| formula | space group | case | method | remark | principal ²⁹Si hyperfine value (smallest in size) [MHz] | principal ²⁹Si hyperfine value (middle in size) [MHz] | principal ²⁹Si hyperfine value (largest in size) [MHz] |
|---|---|---|---|---|---|---|---|
| beta-Si3N4 | No. 176 | Au in an interstitial position, charge 0, spin 1/2, about C3h symmetry, nucleus: Si with 4 N at 1.72 to 1.75 Å, 3.09 Å from the atom with the most spin, mean of 6 alike | DFT-HSE06 | the isotropic part lacks core polarization | -0.22 | -0.33 | -1.91 |
| diamond cubic Si | - | complex formed by a Ga substitutional and Fe in an interstitial position, charge +1, spin 2, about Cs symmetry, nucleus: Si with 4 Si at 2.36 to 2.40 Å and 1 Fe at 2.89 Å, 2.89 Å from the atom with the most spin, mean of 2 alike | DFT-HSE06 | the isotropic part lacks core polarization | -4.86 | -4.88 | -6.62 |
| 4H-SiC | P63mc | O on C's site next to interstitial F, 4H polytype, charge 0, spin 1/2, on the quasi-cubic site of C, about Cs symmetry, nucleus: Si with 4 C at 1.88 to 1.89 Å, 5.0 Å from the atom with the most spin, mean of 2 alike | DFT-HSE06 | the isotropic part lacks core polarization | -22.6 | -22.7 | -25.1 |
| α-quartz SiO2 | No. 154 | Pb replacing Si, charge +1, spin 1/2, about C1 symmetry, nucleus: Si with 4 O at 1.60 to 1.64 Å, 3.79 Å from the atom with the most spin | DFT-HSE06 | HSE06, which gave the structure, may spread the hole too far; the isotropic part lacks core polarization | 2.72 | 3.85 | 3.94 |